* an isolated pair of neutral Ca and Tc atoms, lowest electronic state found, spin-unrestricted: scalar-relativistic Hartree-Fock (remark: unlike r2SCAN's) net number of unpaired spins (1.6 Å apart) 3
* N–Sr pair (neutral atoms, isolated), different orbitals for different spins, lowest state found: scalar-relativistic r²SCAN net number of unpaired spins (1 Å apart) 1, net number of unpaired spins (1.1 Å apart) 1, net number of unpaired spins (1.2 Å apart) 1, net number of unpaired spins (1.3 Å apart) 1, net number of unpaired spins (1.4 Å apart) 1, net number of unpaired spins (1.5 Å apart) 1